Task: estimate the DFT-r2SCAN result for Mg substituting for Li (site 1 of 2) in Li2ZnGeSe4 (Pc) (1 in 8).
Answer: substitution energy 0.81 eV

Q: What does DFT-PBEsol give for Se substituting for P in CaRuFeP2 (I-4m2) (1 in 10)?
A: The substitution energy is 1.23 eV.

Q: What does DFT-HSE06 give for Co substituting for V in Mg3V2O8 (Cmce) (1 in 4)?
A: The substitution energy is 8.58 eV.

Q: What does AM05 give for substitutional Pb in rhodium metal (Rh) (1 out of 27) (remark: doubtful: it includes the strain energy of another functional's geometry)?
A: The substitution energy is 1.00 eV.

Task: estimate the r2SCAN+rVV10 result for Cl on the N site (next to 6 Hf) in rhombohedral Hf₃ZrCN₂ (#160) (1 out of 8).
Answer: substitution energy 3.60 eV

Q: What does BEEF-vdW give for Nb on the Bi site in rhombohedral GeBi₂Te₄ (#166) (1 out of 8)?
A: The substitution energy is 0.69 eV.

Task: estimate the DFT-PBEsol result for Pb on the Bi site in hexagonal Sr₅Ga₅Bi (#187) (1 out of 4).
Answer: substitution energy 0.54 eV

Q: What does vdW-DF give for Sn on the Si site in tetragonal ZrNi₂Si₂ (#139) (1 out of 10) (remark: doubtful: it includes the strain energy of another functional's geometry)?
A: The substitution energy is 1.99 eV.

Q: What does DFT-HSE06 give for Ca on the Sc site in scandium aluminate perovskite (1 out of 8) (remark: doubtful: it includes the strain energy of another functional's geometry)?
A: The substitution energy is 5.29 eV.

Task: estimate the r2SCAN+D3(BJ) result for Ir substituting for Ag in chalcopyrite AgInSe2 (I-42d) (1 in 8).
Answer: substitution energy 2.72 eV

Q: What does DFT-HSE06 give for Co on the Ge site in cadmium germanium phosphide chalcopyrite (1 out of 8) (remark: doubtful: it includes the strain energy of another functional's geometry)?
A: The substitution energy is 1.54 eV.

Task: estimate the MACE-MPA-0 (machine-learned potential) result for Bi substituting for Sn (4-fold site) in Sn2GeSi3N8 (R3m) (1 in 4).
Answer: substitution energy 2.24 eV

Q: What does SevenNet-l3i5 (machine-learned potential) give for Cd substituting for Mg in MgO2 (Pa-3) (1 in 16)?
A: The substitution energy is 3.74 eV.

Task: estimate the DFT-r2SCAN result for Ca on the Sr site in tetragonal BaSr₂Sc₂O₆ (#139) (1 out of 6).
Answer: substitution energy 0.26 eV

Q: What does mBEEF give for Cl substituting for S (3-fold site) in LiMn3S4F2 (P-3m1) (1 in 12) (remark: doubtful: it includes the strain energy of another functional's geometry)?
A: The substitution energy is -0.55 eV.

Q: What does DFT-PBEsol give for Pb substituting for Sn in Li2HgSnTe4 (I-42m) (1 in 4)?
A: The substitution energy is 0.61 eV.